Q: What does HSE06 on r2SCAN+rVV10 geometries give for a nonpolar o-phase (Pbcn) HfO<sub>2</sub> (101) film with 7 layers of metal ions and vacuum on both sides (hkl relative to a 4.9 Å × 5.7 Å × 5.2 Å cell, unpassivated) (remark: not checked against measurements; the k-mesh can miss a band edge)?
A: The ionisation energy (face with the higher vacuum level) is 7.41 eV, the ionisation energy (face with the lower vacuum level) is 7.08 eV, the electron affinity (face with the higher vacuum level) is 2.15 eV, the electron affinity (face with the lower vacuum level) is 1.83 eV and the theoretical band gap (counting any surface states) is 5.26 eV.

Task: estimate the r2SCAN+rVV10 result for a free-standing Hf<sub>0.5</sub>Zr<sub>0.5</sub>O<sub>2</sub> slab (parent phase: polar orthorhombic Pca21, orientation: (111), cation layers: 5) (polar axis c, Hf and Zr in alternate planes, at -3% biaxial strain, with 1 × (OH⁻ added on the positive face and H⁺ added on the negative face) per 43 Å² cell) (remark: the same calculation in HSE06 missed its lab check; sensitive to the arrangement of H; the k-mesh can miss a band edge).
Answer: ionisation energy (from the bulk band edge, polarization's positive face) 6.76 eV and ionisation energy (from the bulk band edge, polarization's negative face) 6.69 eV